Calculated properties

PET-MAD-S 1.6 (machine-learned potential) gives Al2 As4 Ca3 [#15] (+2.4% equibiaxial strain in (010)) a strain energy of 8.313 meV atom⁻¹ and an average of the two in-plane principal stresses (tension taken as positive) of 2.088 GPa.